Calculations on Al1 Ca1 Mn1 O4 (Pnma) (ion: Ca, by: vacancy, directions: 1) with a search for hops corrected in HSE06 (with a learned potential, which alone relaxed some or all structures) yield a migration barrier for Ca by vacancies along the easiest path, by HSE06 of 0.53 eV.